Relaxed structures from a DFT study of C on O's site next to Sc on Hf's site in HfO2 (Pca21); on the O site with 3 Hf at a mean 2.10 Å

They can include metastable forms, forms that only their symmetry keeps from distorting, and reference structures, such as a clean host or a free molecule. Many lattices were held, and may come from another functional. Learned potentials proposed many of the starting structures, and made any amorphous part.

A supercell with the defect (1 C, 47 Hf, 95 O and 1 Sc atoms, net moment 1 μB), relaxed in HSE06:
144
Lattice="-5.2461 -10.0602 5.0588 -5.2461 5.0301 -10.1176 5.2461 -5.0301 -10.1176" pbc="T T T"
Hf -0.195 -1.186 -17.689
O -1.419 -4.847 -16.443
O -1.423 0.175 -16.446
O -0.723 -2.183 -15.901
Hf -2.461 -6.199 -15.176
Hf 0.177 -3.855 -15.172
Hf -2.466 -1.177 -15.171
O -3.849 -5.214 -13.923
O -1.217 -4.849 -13.924
O -3.837 -0.188 -13.909
O -1.216 0.185 -13.924
O -4.542 -7.879 -13.367
O -1.91 -7.198 -13.383
O -4.552 -2.852 -13.377
O 0.704 -2.868 -13.361
O -1.924 -2.187 -13.382
Hf -2.808 -3.863 -12.651
Hf -2.768 1.175 -12.65
Hf -2.791 -8.862 -12.632
Hf -5.438 -6.199 -12.64
Hf -0.176 -6.191 -12.641
Hf 2.447 -3.856 -12.627
Hf -0.187 -1.189 -12.647
O -4.036 -10.254 -11.397
O -1.414 -9.879 -11.39
O -4.038 -5.215 -11.393
O 1.208 -5.231 -11.379
O -1.414 -4.847 -11.389
O 3.828 -4.844 -11.372
O -4.038 -0.157 -11.383
O -1.429 0.133 -11.399
O -3.33 -7.887 -10.872
O -0.709 -7.213 -10.856
O -3.335 -2.854 -10.862
O -5.958 -7.198 -10.842
O 1.932 -2.909 -10.793
O -5.952 -2.157 -10.846
O -0.705 -2.184 -10.822
O -3.204 2.188 -10.83
Hf -2.449 -11.234 -10.116
Hf -5.079 -8.894 -10.141
Hf 0.162 -8.896 -10.114
Hf -2.441 -6.221 -10.117
Hf 2.795 -6.205 -10.109
Hf 0.172 -3.865 -10.099
Hf -5.075 -3.84 -10.139
Hf -2.46 -1.183 -10.103
Hf -5.062 1.173 -10.109
O -3.852 -10.246 -8.876
O -1.213 -9.893 -8.866
O -3.826 -5.206 -8.872
O -1.217 -4.865 -8.855
O -6.445 -4.81 -8.852
O -3.852 -0.181 -8.855
O -6.451 0.197 -8.858
O 1.407 -5.238 -8.848
O 4.028 -4.855 -8.85
O -1.278 0.126 -8.792
O -4.511 -7.872 -8.416
O -1.925 -12.232 -8.298
O 0.701 -7.895 -8.307
O -7.097 -7.198 -8.27
O -1.906 -7.235 -8.342
O 3.33 -7.213 -8.306
O 0.689 -2.89 -8.27
O -4.528 -2.831 -8.344
O -7.167 -2.166 -8.299
O -1.907 -2.187 -8.305
O -4.508 2.2 -8.335
Hf -5.322 -6.16 -7.655
Hf -0.183 -11.231 -7.595
Hf -2.862 -8.913 -7.584
Hf 2.435 -8.889 -7.582
Hf -0.194 -6.218 -7.589
Hf -8.031 -3.864 -7.56
Hf 2.438 -3.862 -7.584
Hf -2.801 -3.826 -7.579
Hf -5.423 -1.171 -7.592
Hf -2.783 1.158 -7.59
Hf -0.174 -1.186 -7.546
O -3.975 -10.386 -6.362
O -4.063 -5.049 -6.365
O 1.2 -10.253 -6.325
O -1.429 -9.835 -6.318
O -9.314 -5.197 -6.296
O 1.199 -5.23 -6.314
O -6.678 -5.024 -6.315
O -1.391 -4.799 -6.327
O -4.039 -0.176 -6.329
O -1.403 0.199 -6.298
C -3.814 -7.61 -5.869
O -5.2 -7.314 -5.856
O -0.708 -12.214 -5.789
O 1.878 -7.882 -5.787
O -0.808 -7.226 -5.798
O -8.563 -2.883 -5.755
O 1.935 -2.863 -5.761
O -3.323 -2.808 -5.76
O -5.979 -2.206 -5.816
O -3.331 2.177 -5.789
O -0.696 -2.155 -5.738
Hf -2.457 -11.242 -5.062
Hf 0.148 -8.889 -5.056
Hf 0.138 -13.888 -5.045
Sc -5.094 -9.182 -4.999
Hf -7.808 -6.138 -4.974
Hf -2.419 -6.101 -5.048
Hf -5.079 -3.832 -5.031
Hf 0.199 -3.839 -5.045
Hf -2.441 -1.153 -5.032
O -3.83 -10.332 -3.754
O -1.23 -9.877 -3.797
O -9.113 -5.193 -3.78
O -3.846 -5.205 -3.794
O -6.477 -4.844 -3.801
O -1.197 -4.782 -3.765
O -3.838 -0.18 -3.792
O -1.2 0.202 -3.776
O -1.906 -12.26 -3.255
O -7.133 -7.217 -3.306
O -1.918 -7.18 -3.27
O -4.536 -2.846 -3.242
O 0.74 -2.84 -3.234
O -1.919 -2.148 -3.213
O -4.547 -7.942 -3.125
Hf -2.824 -8.872 -2.529
Hf -5.405 -6.239 -2.525
Hf -0.178 -6.191 -2.522
Hf -2.798 -3.844 -2.507
Hf -0.171 -1.166 -2.518
O -1.41 -9.87 -1.26
O -4.032 -5.22 -1.264
O -1.411 -4.837 -1.258
O -4.021 -10.256 -1.232
O -3.309 -7.895 -0.682
O -5.951 -7.197 -0.702
O -3.324 -2.866 -0.705
O -0.676 -2.169 -0.708
Hf -2.435 -11.226 0.025
Hf -5.058 -8.88 0.013
Hf -2.451 -6.2 0.009
O -3.817 -10.245 1.295
O -3.838 -5.218 1.264
O -4.528 -7.889 1.833
